First-principles data

crystal	symmetry	system	experiment	theory	result
C54 Ge2Ti(010) surface	Fddd	t_film = 4.3 Å	-	r2SCAN+rVV10	electron work function 4.73 eV
ordered GaP0.5As0.5(001) surface	C2/m	t_film = 6.7 Å	bulk GaP0.5As0.5 (alloy, F-43m): band gap 2.05 eV	DFT-LDA	computed bandgap energy 0.55 eV